Q: What does PBEsol give for a neutral Au-on-Zr antisite in MgZrAu6 (C2/m) (32-atom cell, from the pure elements)?
A: The E_form is 2.29 eV.

Q: What does r2SCAN+rVV10+SOC give for a neutral Al vacancy (site 3 of 3) in Al4ZnCu3La2 (P-4m2) (30-atom cell, from the pure elements) (remark: doubtful: it includes the strain energy of another functional's geometry)?
A: The E_form is 1.99 eV.

Q: What does PBEsol give for a neutral Zr vacancy in Zr2CS MAX phase (32-atom cell, from the pure elements)?
A: The E_form is 5.16 eV.

Task: estimate the r2SCAN+D3(BJ) result for a neutral H interstitial defect in VCdCsCl6 (P312) (27-atom cell, from the pure elements) (remark: doubtful: the cells may be in different spin or electronic states, so their differences needn't come from the stated change).
Answer: E_form 0.17 eV

Q: What does PBEsol give for a neutral Pb vacancy (site 6 of 6) in Pb6S2Se3Te (P3m1) (36-atom cell, from the pure elements)?
A: The E_form is 2.16 eV.

Q: What does SevenNet-0 (machine-learned potential) give for a neutral In vacancy in AgInGeSe4 (I-4) (35-atom cell, from the pure elements) (remark: doubtful)?
A: The E_form is 2.36 eV.

Q: What does MACE-MPA-0 (machine-learned potential) give for a neutral Ge vacancy (8-fold site) in Zn4CaGe3 (P4/mmm) (32-atom cell, from the pure elements)?
A: The E_form is 0.44 eV.

Q: What does PBEsol give for a neutral Ni-on-Cu antisite defect in CuNiSrSi (P-6m2) (32-atom cell, from the pure elements)?
A: The E_form is -0.40 eV.